{"formula": "Zr2MoPd", "sg": "P4/mmm", "xc": "r2SCAN", "plasma frequency [eV]": 4.25, "rms Fermi velocity [×10⁵ m/s]": 4.56, "resistivity times mean free path [×10⁻¹⁶ Ω m²]": 13.9, "lowest plasma frequency [eV]": 4.07, "highest plasma frequency [eV]": 4.34, "resistivity times mean free path along best axis [×10⁻¹⁶ Ω m²]": 12.7}